Computed values

r2SCAN meta-GGA gives Ca(SCN)2 [C2/m] a formation enthalpy of -0.5 eV atom⁻¹.

r²SCAN+rVV10 predicts that MnGeP2 [I-42d] has an electron density-of-states effective mass of 0.76 m₀, a lightest principal electron mass of 0.59 m₀, a largest principal value of the conduction-band effective mass tensor of 1.40 m₀, an energy separation to the next conduction band at the CBM of 0.15 eV, a m*_DOS,h of 3.00 m₀ and a smallest principal effective mass of holes of 1.02 m₀.

r2SCAN meta-GGA predicts that Li2Pd2Sn [R3m] has a spectral bandwidth of optical hyperbolicity of 0.00 eV, a CIELAB chroma C*_ab of 7, a color coordinate L* of 82, a CIE a* of 0.00, a colour coordinate b* of 7 and a lowest plasma energy ħω_p over all polarisations of 5.38 eV.

r2SCAN meta-GGA predicts that GaSrSi [P-6m2, hexagonal] has a calculated density of 4.31 g/cc, a cohesive energy of the solid of 3.65 eV atom⁻¹ and a Fermi-level density of states of 0.329 per eV per atom.